- polar orthorhombic (space group No. 29) ZrO2 co-substituted with Gd (6.25% of cation sites) and Ce (3.12% of cation sites) plus compensating O-site vacancies (1.56% of O sites), stress-free, one quasi-random Zr29Gd2CeO63 cell: hybrid DFT (HSE06) (remark: not checked against measurements) K_VRH 200 GPa, polycrystalline shear modulus in the Hill approximation 95 GPa
- a-InGaZnO4 at a low density of 5.24 g/cm³, O atom (neighbours Zn at 1.97 Å (which has 4 O), Zn at 1.99 Å (4 O), In at 2.15 Å (4 O), In at 2.20 Å (6 O); 2.56 Å from the defect) at an O vacancy holding one H (charge +1; as H on metal; the missing O was bonded to 2 In and 1 Zn; nearest metals In at 2.0 Å, In at 2.1 Å, Zn at 2.2 Å, Zn at 3.1 Å and Ga at 3.2 Å): DFT (r2SCAN) (remark: such values missed their lab check; a learned potential made the glass) oxygen-17 quadrupolar coupling C_Q 1.95 MHz, η (EFG) 0.76